crystal & symmetry & functional & remark & result & experiment \\
\hline
Ti$_{2}$Fe$_{3}$P & P6$_{3}$/mmc & DFT-r2SCAN & - & enthalpy of formation -0.55 eV per atom & - \\
Hg$_{2}$B$_{2}$O$_{5}$ & P$\bar{1}$ & DFT-r2SCAN & - & shear modulus 12 GPa; Young's modulus 33 GPa & - \\
LiCoF$_{6}$ & R$\bar{3}$ & r2SCAN+U & - & net magnetization 0.00 μ_B/atom & - \\
Li$_{4}$GeO$_{4}$ & P$\bar{4}$3m & r2SCANh & - & calculated smallest direct band-gap energy E$_{g}$,dir 5.97 eV; density ρ 3.39 g cm⁻³; decomposition energy (negative if stable) 136 meV per atom & - \\
Ac2MnFeO6 & P-1 & DFT-HSE06 & - & maximum atomic magnetic moment μ$_{max}$ 3.96 μ_B; J$_{s}$ 0.00 T; ferromagnetic stabilization energy relative to the lowest competing magnetic order -245 meV per magnetic atom & - \\
BeCo(SeO3)2 & P21 & r2SCAN+U & - & net magnetization 0.00 μ_B/atom & - \\
LiZnNiF$_{6}$ & P4$_{2}$nm & r2SCAN+U & the magnetic order is undecided & maximum atomic magnetic moment μ$_{max}$ 0.95 μ_B; J$_{s}$ 0.12 T; ferromagnetic stabilization energy relative to the lowest competing magnetic order 0.0 meV per magnetic atom & - \\
Fe2(NH2)F5 & C2 & r2SCAN+U & - & volume 10.6 Å^3/atom & - \\
BaAg$_{2}$SnSe$_{4}$ & I222 & DFT-HSE06 & - & calculated E$_{g}$ 0.86 eV & band gap 1.42 eV (orthorhombic) \\
Li$_{5}$La$_{2}$Ni$_{2}$N$_{4}$ & I4/mmm & DFT-r2SCAN & the magnetic order is undecided & maximum atomic magnetic moment μ$_{max}$ 0.41 μ_B; J$_{s}$ 0.06 T; Fermi-level spin polarization magnitude 100 %; ferromagnetic stabilization energy relative to the lowest competing magnetic order 3 meV per magnetic atom & - \\
Mo$_{2}$(NH$_{3}$)$_{3}$Cl$_{6}$ & Cm & r2SCAN+rVV10 & - & enthalpy of formation -0.82 eV per atom & - \\
Rb$_{2}$AlTi$_{2}$BO$_{8}$ & P3 & DFT-r2SCAN & - & density ρ 3.25 g cm⁻³; decomposition energy (negative if stable) 45 meV per atom; atomisation energy per atom 6.02 eV per atom & - \\
Tl$_{4}$Mn$_{3}$Cl$_{12}$ & I4/mmm & DFT-r2SCAN & - & volume 25.7 Å^3/atom & - \\
BaGdThAs$_{3}$ & P3m1 & r2SCAN+rVV10 & - & enthalpy of formation -1.60 eV per atom & - \\
PdUO$_{4}$ & P2$_{1}$/c & DFT-r2SCAN & - & enthalpy of formation -2.31 eV per atom & - \\
BaMg$_{2}$Sb$_{2}$ & P$\bar{3}$m1 & DFT-HSE06 & - & enthalpy of formation -0.93 eV per atom & - \\
La2CuO3F2 & Cccm & DFT-r2SCAN & - & enthalpy of formation -3.21 eV per atom & - \\
GdNi$_{4}$P$_{2}$ & P4$_{2}$/mnm & r2SCAN+rVV10 & - & volume 12.7 Å^3/atom & - \\
AgAu$_{3}$S$_{2}$ & R$\bar{3}$m & vdW-DF3-opt2 & - & net magnetization 0.00 μ_B/atom & - \\
FeCo$_{2}$Be & P4/mmm & DFT-r2SCAN & - & enthalpy of formation -0.16 eV per atom & - \\
Ag$_{2}$O$_{3}$ & Fdd2 & DFT-HSE06 & - & calculated E$_{g}$ 1.75 eV & - \\
Ti$_{3}$Fe$_{9}$Si$_{4}$ & Pm$\bar{3}$m & DFT-r2SCAN & - & density ρ 7.10 g cm⁻³; decomposition energy (negative if stable) 41 meV per atom; atomisation energy per atom 5.07 eV per atom; electronic density of states at the Fermi level N(E$_{F}$) 0.16 per eV per atom & - \\
Ba$_{3}$Ag$_{2}$O$_{5}$ & Immm & DFT-r2SCAN & the crystal is unstable & energy required to liberate one O$_{2}$ molecule 1.10 eV per molecule & - \\
CsMnFeN$_{2}$ & I$\bar{4}$m2 & DFT-r2SCAN & - & net magnetization 0.00 μ_B/atom & - \\
antiperovskite Sc$_{3}$InN & Pm$\bar{3}$m & DFT-PBE & - & density ρ 4.90 g cm⁻³; decomposition energy (negative if stable) -130 meV per atom; atomisation energy per atom 5.11 eV per atom; electronic density of states at the Fermi level N(E$_{F}$) 0.49 per eV per atom & - \\
RbBe2AlF8 & P-3 & DFT-r2SCAN & - & density ρ 2.91 g cm⁻³; decomposition energy (negative if stable) -1 meV per atom; atomisation energy per atom 5.14 eV per atom & - \\
Sn$_{2}$SiS$_{4}$ & Fd$\bar{3}$m & DFT-r2SCAN & - & density ρ 3.94 g cm⁻³; decomposition energy (negative if stable) 193 meV per atom; atomisation energy per atom 3.70 eV per atom; electronic density of states at the Fermi level N(E$_{F}$) 0.22 per eV per atom & Sn2SiS4 (monoclinic, P21/c): density 3.869 g/cm³ (X-ray density) \\
CsNdTa$_{2}$O$_{7}$ & P4/mmm & DFT-r2SCAN & - & enthalpy of formation -3.18 eV per atom & - \\
RbMn$_{2}$SbS & I4mm & r2SCAN+rVV10 & - & enthalpy of formation -0.80 eV per atom & - \\
LiBeP & P4/nmm & DFT-PBE & - & density ρ 2.00 g cm⁻³; decomposition energy (negative if stable) -126 meV per atom; atomisation energy per atom 3.54 eV per atom & density 1.98 g/cm³ (anti-PbFCl type) \\
Ba$_{3}$Ag$_{2}$Zn$_{2}$Sb$_{4}$ & P$\bar{3}$m1 & r2SCAN+rVV10 & - & volume 30.3 Å^3/atom & - \\
ScAuSi & F-43m & DFT-HSE06 & - & calculated smallest direct band-gap energy E$_{g}$,dir 1.99 eV & - \\